Calculated properties

According to GGA-PBE, spinel MgSc2Se4 in Fd-3m has a magnetic moment of 0.00 μB/atom.
At the GGA-PBE level, intermetallic Cr2RhPt5 in #139 shows a magnetic moment of 0.60 μB/atom.
According to r²SCAN, intermetallic ScPtAu in #107 has a magnetic moment of 0.00 μB/atom.
According to r2SCANh, the lithium calcium phosphide LiCaP in #194 has a magnetic moment of 0.00 μB/atom.
According to r2SCAN+rVV10, ordered Cs0.2Rb0.8Cl in #59 has a magnetic moment of 0.00 μB/atom.
According to r²SCAN, SrEuSe2 in P-3m1 has a magnetic moment of 1.75 μB/atom.
According to r²SCAN, intermetallic LiCa2Zn in #51 has a magnetic moment of 0.00 μB/atom.
At the r²SCAN level, hexagonal Laves phase Mn2Co3Ge in P63/mmc shows a magnetic moment of 2.13 μB/atom.
At the r2SCAN+U level, the nickel manganese uranium oxide NiMnUO6 in #149 shows a magnetic moment of 0.56 μB/atom.
According to r²SCAN, Mn5SiC2 in Cmcm has a magnetic moment of 1.57 μB/atom.
According to r²SCAN, CoRhO2 in R-3m has a magnetic moment of 0.00 μB/atom.
At the r2SCAN+U level, Fe5Te2O12 in P-1 shows a magnetic moment of 0.11 μB/atom.
According to r2SCAN+rVV10, the barium copper telluride BaCu2Te2 in #62 has a magnetic moment of 0.00 μB/atom.
At the r²SCAN level, molybdenum mononitride in #64 shows a magnetic moment of 0.00 μB/atom.
At the r2SCANh level, rhombohedral FeF3 in R-3c shows a magnetic moment of 0.00 μB/atom.
At the r²SCAN level, Th7C3O2 in #71 shows a magnetic moment of 0.00 μB/atom.
According to r2SCAN+rVV10, NaYSi2O8H4 in #1 has a magnetic moment of 0.00 μB/atom.
According to GGA-PBE, the strontium gold oxide SrAu2O2 in #141 has a magnetic moment of 0.00 μB/atom.
At the r2SCAN+rVV10 level, SnThOS2 in #63 shows a magnetic moment of 0.00 μB/atom.
According to GGA-PBE, intermetallic NaAu3Al2 in #191 has a magnetic moment of 0.00 μB/atom.
According to r2SCAN+U, the yttrium manganese palladium oxide YMn2PdO6 in #65 has a magnetic moment of 0.70 μB/atom.
According to r²SCAN, CoSbSe in #31 has a magnetic moment of 0.00 μB/atom.
According to GGA-PBE, the zirconium tantalum sulfide ZrTaS3 in #162 has a magnetic moment of 0.00 μB/atom.
According to r²SCAN, the vanadium beryllium boride V2BeB6 in #191 has a magnetic moment of 0.00 μB/atom.
According to r2SCAN+D4, C4O2N4S2 in #12 has a magnetic moment of 0.00 μB/atom.
According to r²SCAN, intermetallic Li8GdCu in #123 has a magnetic moment of 0.00 μB/atom.
According to r²SCAN, the scandium nickel boride ScNiB in #62 has a magnetic moment of 0.00 μB/atom.
At the r2SCAN+rVV10 level, CsPd2Hg3 in P6/mmm shows a magnetic moment of 0.00 μB/atom.
At the GGA-PBE level, the scandium ruthenium silicide Sc2RuSi in #225 shows a magnetic moment of 0.00 μB/atom.
At the r2SCAN+U level, Mo2ClF5 in #109 shows a magnetic moment of 0.00 μB/atom.
At the r²SCAN level, TaSCl in #160 shows a magnetic moment of 0.00 μB/atom.
According to GGA-PBE, ScTaGa in P4/nmm has a magnetic moment of 0.00 μB/atom.